LaPd$_2$Al$_2$ [P4/nmm] by DFT-r2SCAN -> net magnetic moment 0.0 μB per atom
LiCrVO$_4$F [P$\bar{1}$] by r²SCAN+U -> density 3.45 g/cm³, energy above competing phases 27 meV/atom